DFT results

Task: estimate the DFT (r2SCAN) result for Al4Ac [I4/mmm].
Answer: root-mean-square Fermi velocity 7.28 10⁵ m/s, plasma frequency along a 5.10 eV, plasma frequency along b 5.10 eV and plasma frequency along c 4.29 eV